Relaxed structures from a DFT study of these cases:
- interstitial Ar in W (Im-3m)
- a neutral W vacancy in W (Im-3m)
- Ar trapped at a vacancy in W (Im-3m)
- Ar migration by the interstitial mechanism in W (Im-3m)

They can include metastable forms, forms that only their symmetry keeps from distorting, and reference structures, such as a clean host or a free molecule. Many lattices were held, and may come from another functional. Learned potentials proposed many of the starting structures, and made any amorphous part.

A supercell (1 Ar and 108 W atoms), relaxed in r2SCAN:
109
Lattice="-9.5187 0 -9.5187 9.5187 -9.5187 0 -9.5187 -9.5187 0" pbc="T T T"
Ar -9.514 -17.453 -8.713
W -11.126 -14.264 -7.92
W -7.911 -14.265 -7.921
W -4.745 -14.272 -7.929
W -14.264 -11.11 -7.929
W -11.104 -11.101 -7.933
W -7.933 -11.101 -7.933
W -4.773 -11.109 -7.929
W -1.607 -11.117 -7.921
W -14.207 -7.931 -7.925
W -11.095 -7.931 -7.933
W -7.942 -7.931 -7.933
W -4.829 -7.931 -7.925
W -11.104 -4.762 -7.933
W -7.933 -4.761 -7.933
W -4.773 -4.753 -7.929
W -7.912 -1.598 -7.92
W -7.566 -17.448 -7.731
W -1.947 -7.93 -7.737
W -9.518 -12.687 -6.353
W -9.518 -9.52 -6.353
W -9.518 -6.342 -6.353
W -9.518 -3.175 -6.353
W -6.276 -15.823 -6.287
W -6.345 -12.693 -6.349
W -3.173 -12.688 -6.349
W -3.241 -9.556 -6.289
W -12.678 -9.523 -6.341
W -6.359 -9.523 -6.341
W 0 -9.54 -6.292
W -12.678 -6.339 -6.341
W -6.359 -6.34 -6.341
W -3.241 -6.306 -6.289
W 0 -6.322 -6.293
W -6.345 -3.17 -6.349
W -3.173 -3.175 -6.349
W -6.277 -0.039 -6.288
W -7.929 -14.281 -4.755
W -1.586 -14.267 -4.77
W -11.104 -11.114 -4.77
W -7.933 -11.114 -4.77
W -1.589 -11.1 -4.756
W 1.589 -11.1 -4.755
W -11.097 -7.931 -4.768
W -7.94 -7.931 -4.768
W -1.589 -4.763 -4.755
W -7.933 -4.749 -4.769
W -4.728 -17.45 -4.737
W -4.742 -14.267 -4.743
W -4.776 -11.114 -4.744
W -4.789 -7.931 -4.738
W -1.597 -7.931 -4.723
W 1.597 -7.931 -4.722
W -4.777 -4.749 -4.744
W -4.742 -1.596 -4.743
W -3.165 -15.861 -3.177
W -6.333 -12.709 -3.187
W -3.185 -12.672 -3.187
W 0 -12.66 -3.195
W -12.684 -9.52 -3.177
W -9.519 -9.528 -3.209
W -6.353 -9.52 -3.177
W -3.183 -9.515 -3.163
W 0 -9.509 -3.163
W 3.183 -9.516 -3.163
W 0 -6.353 -3.163
W -9.519 -6.334 -3.209
W -6.353 -6.343 -3.177
W -3.183 -6.347 -3.163
W 3.183 -6.347 -3.163
W -6.334 -3.154 -3.187
W -3.186 -3.191 -3.188
W 0 -3.203 -3.196
W -1.608 -17.45 -1.636
W -4.755 -14.275 -1.583
W -1.626 -14.207 -1.644
W 1.625 -14.208 -1.643
W -7.893 -11.174 -1.644
W -4.763 -11.106 -1.584
W -1.593 -11.092 -1.591
W 1.593 -11.092 -1.591
W 4.763 -11.106 -1.583
W -7.911 -7.931 -1.636
W -4.756 -7.931 -1.579
W -1.589 -7.931 -1.58
W 1.589 -7.931 -1.58
W 4.756 -7.931 -1.579
W -4.763 -4.757 -1.584
W -1.593 -4.771 -1.591
W 1.593 -4.771 -1.591
W -1.626 -1.656 -1.645
W -0.003 -15.508 -0.205
W -0.001 -0.357 -0.209
W -3.187 -15.844 -0.011
W -3.177 -12.677 -0.003
W 3.177 -12.676 -0.003
W 0 -12.623 -0.006
W -6.333 -9.538 -0.011
W -3.169 -9.516 0
W 0 -9.509 0
W 3.169 -9.516 0.001
W 6.333 -9.537 -0.011
W 0 -6.354 0
W -6.332 -6.325 -0.011
W -3.168 -6.346 0
W 3.169 -6.346 0.001
W -3.177 -3.186 -0.003
W 0 -3.24 -0.006
W 3.177 -3.186 -0.003

A supercell (1 Ar and 107 W atoms), relaxed in r2SCAN:
108
Lattice="-9.5187 0 -9.5187 9.5187 -9.5187 0 -9.5187 -9.5187 0" pbc="T T T"
Ar -0.026 -9.518 -9.512
W -7.915 -17.428 -7.909
W -11.107 -14.266 -7.93
W -7.927 -14.266 -7.929
W -4.758 -14.279 -7.938
W -14.268 -11.108 -7.93
W -11.105 -11.105 -7.933
W -7.929 -11.105 -7.933
W -4.767 -11.109 -7.929
W -1.601 -11.129 -7.91
W -14.268 -7.93 -7.93
W -11.105 -7.934 -7.933
W -7.929 -7.934 -7.933
W -4.767 -7.93 -7.929
W -1.602 -7.909 -7.909
W -11.107 -4.773 -7.93
W -7.927 -4.773 -7.93
W -4.758 -4.76 -7.938
W -7.914 -1.611 -7.909
W -6.352 -15.873 -6.354
W -3.163 -12.685 -6.354
W -3.163 -6.354 -6.354
W -6.352 -3.166 -6.354
W -3.178 -15.859 -6.34
W -9.517 -12.69 -6.349
W -6.337 -12.699 -6.339
W -12.689 -9.519 -6.346
W -9.517 -9.519 -6.35
W -6.345 -9.519 -6.346
W -3.17 -9.519 -6.346
W 0.004 -9.519 -6.3
W -9.517 -6.349 -6.349
W -6.337 -6.34 -6.339
W 0.002 -6.343 -6.343
W -9.517 -3.176 -6.344
W -3.179 -3.18 -6.34
W -6.345 -0.001 -6.346
W -4.758 -17.457 -4.76
W -7.935 -14.279 -4.76
W -4.757 -14.279 -4.76
W -1.58 -14.279 -4.76
W -11.107 -11.109 -4.772
W -7.927 -11.109 -4.772
W -4.758 -11.1 -4.76
W -11.107 -7.93 -4.772
W -7.927 -7.93 -4.773
W -4.757 -7.938 -4.759
W -7.935 -4.76 -4.76
W -4.757 -4.76 -4.76
W -1.58 -4.76 -4.76
W -4.758 -1.582 -4.76
W -1.588 -11.109 -4.747
W 1.592 -11.109 -4.747
W -1.588 -7.93 -4.747
W 1.592 -7.93 -4.747
W -6.337 -15.858 -3.18
W -3.164 -15.873 -3.166
W -6.352 -12.684 -3.165
W -3.179 -12.699 -3.18
W 0.002 -12.69 -3.171
W -12.689 -9.519 -3.173
W -9.515 -9.52 -3.217
W -6.345 -9.519 -3.173
W -3.171 -9.519 -3.174
W 0.002 -9.519 -3.169
W 3.174 -9.519 -3.174
W -6.352 -6.355 -3.165
W -9.517 -6.344 -3.176
W -3.179 -6.34 -3.18
W 0.002 -6.349 -3.171
W -6.337 -3.18 -3.18
W -3.163 -3.166 -3.166
W 0.002 -3.176 -3.175
W -1.601 -17.428 -1.61
W -4.758 -14.278 -1.581
W -1.588 -14.266 -1.59
W 1.591 -14.266 -1.59
W -7.915 -11.129 -1.61
W -4.749 -11.108 -1.589
W -1.586 -11.105 -1.586
W 1.59 -11.105 -1.586
W 4.752 -11.109 -1.59
W -7.915 -7.91 -1.61
W -4.749 -7.93 -1.589
W -1.586 -7.934 -1.586
W 1.59 -7.933 -1.586
W 4.751 -7.93 -1.59
W -4.758 -4.76 -1.581
W -1.588 -4.772 -1.59
W 1.592 -4.773 -1.59
W -1.601 -1.611 -1.61
W -3.17 -15.865 0
W 0.003 -15.82 0
W -3.171 -12.693 0
W 0.002 -12.688 0
W 3.174 -12.693 0
W -6.306 -9.519 -0.001
W -3.169 -9.519 0
W 0.002 -9.519 0
W 3.172 -9.519 0
W 6.3 -9.519 0
W 0.002 -6.35 0
W -6.345 -6.346 0
W -3.17 -6.346 -0.001
W 3.174 -6.346 0
W -3.17 -3.174 0
W 0.004 -3.219 0
W 3.174 -3.173 0
